First-principles data

O10 Ta3 V1 (Pm), -0.8% biaxial strain in the (001) plane; DFT-PBEsol; mean electron effective mass 2.38 electron masses
alpha-NaS, +2% biaxial strain in the (0001) plane; DFT-PBE; mean electron effective mass 0.38 electron masses
Hf3 O8 Zr1 (Amm2), +0.8% uniaxial strain along [100]; optB88-vdW; mean electron effective mass 0.96 electron masses
Ga2SeS (R3m), +3.38% shear strain between [1-100] and [0001]; DFT-PBE; mean electron effective mass 0.16 electron masses
MgMnSe2 (Cm); DFT-PBE; mean electron effective mass 3.53 electron masses
Li2SnWO6 (P4/m), at 10 GPa; DFT-PBEsol; mean electron effective mass 0.46 electron masses
Cl3 F3 Sc2 (P$\bar{6}$m2); BLYP; mean electron effective mass 1.54 electron masses
CdSnO3 (C2/m), +1.2% uniaxial strain along [010]; TPSS; mean electron effective mass 0.19 electron masses